Simulation summary

We ran DFT-r2SCAN on potassium lead oxide (K4PbO3) (P-1) and found that its mass per unit volume is 3.74 g/cm3, its decomposition energy ΔE_d (compound minus competing phases) is 20 meV/atom and its cohesive energy (E_coh) is 3.19 eV per atom.
When BeIn2At4 (Fddd) is calculated with r2SCAN+rVV10, the mass per unit volume is 6.01 g/cm3 and the decomposition energy ΔE_d (compound minus competing phases) is 73 meV/atom.
When thallium lanthanum bromide (Tl3La2Br15) (R32) is calculated with DFT-r2SCAN, the formation energy is -1.2 eV per atom.
We ran DFT-PBE on copper manganese fluoride (CuMnF6) (P-1) and found that its formation energy is -2.0 eV per atom.
When Ti9S10 (P-6m2) is calculated with DFT-PBE, the computed electronic band gap is 0.0 eV.
When cubic Laves phase NaPt2 is calculated with DFT-r2SCAN, the shear modulus μ is 73 GPa and the elastic modulus (E) is 185 GPa.
We ran DFT-r2SCAN on Ba2NiTeO6 (R-3m) and found that its magnetic moment per atom is 0.0 μ_B/atom.
We ran DFT-r2SCAN on manganese nickel arsenide (MnNiAs) (P-62m) and found that its magnetic moment per atom is 0.0 μ_B/atom.
We ran DFT-HSE06 on potassium sodium thorium fluoride (KNaThF6) (P3) and found that its computed smallest direct band-gap energy E_g,dir is 9.00 eV.
When BaGeN2 (Cmce) is calculated with G₀W₀@r2SCAN, the computed direct–fundamental quasiparticle gap difference (G₀W₀, electron–hole interaction neglected) is 0.00 eV.
When Ni(NH3)2Br2 (C2/m) is calculated with r2SCAN+rVV10, the maximum on-site magnetic moment is 1.54 μ_B, the spontaneous magnetization is 0.00 T and the energy by which FM order is favored over the best competing order is -7 meV per magnetic atom.
When SmVO4 (I41/amd) is calculated with DFT-HSE06 (remark: 4f levels left out), the computed smallest direct band-gap energy E_g,dir is 4.51 eV.
When RbVO2 (I-42d) is calculated with r2SCAN+U+rVV10, the maximum on-site magnetic moment is 1.47 μ_B, the spontaneous magnetization is 0.35 T and the energy by which FM order is favored over the best competing order is 9 meV per magnetic atom.
When thallium silver gold chloride (Tl2AgAuCl4) (Fmmm) is calculated with DFT-r2SCAN, the computed smallest direct band-gap energy E_g,dir is 1.93 eV.
When cesium copper iodide (CsCuI2) (I-42d) is calculated with DFT-r2SCAN, the mass per unit volume is 4.73 g/cm3, the decomposition energy ΔE_d (compound minus competing phases) is 57 meV/atom and the cohesive energy (E_coh) is 2.73 eV per atom.
We ran r2SCAN+rVV10 on lithium manganese phosphide (LiMnP) (P4/nmm) and found that its formation energy is -0.8 eV per atom.
We ran r2SCAN+rVV10 on cesium cobalt fluoride (CsCoF4) (P4/mmm) and found that its magnetic moment per atom is 0.0 μ_B/atom.
When K3Fe2Cl9 (Cm) is calculated with r2SCAN+U+rVV10, the volume per atom is 25 Å3/atom.
We ran HSE06+D3 on Bi2ZnTiO6 (bismuth zinc titanate) (Pmm2) and found that its volume per atom is 13 Å3/atom.
We ran r2SCAN+rVV10 on triclinic copper tungstate and found that its magnetic moment per atom is 0.0 μ_B/atom.
We ran DFT-r2SCAN on BaZnOS (barium zinc oxysulfide) (Cmcm) and found that its mass per unit volume is 5.33 g/cm3, its decomposition energy ΔE_d (compound minus competing phases) is -22 meV/atom and its cohesive energy (E_coh) is 4.38 eV per atom.
We ran DFT-r2SCAN on Ba3Ag3Sb2As (R32) and found that its volume per atom is 31 Å3/atom.
We ran DFT-r2SCAN on europium iridium germanide (EuIrGe) (Pnma) and found that its compression modulus is 110 GPa.
We ran DFT-HSE06 on Ge3VO7(OH) (Pm) and found that its computed electronic band gap is 2.7 eV.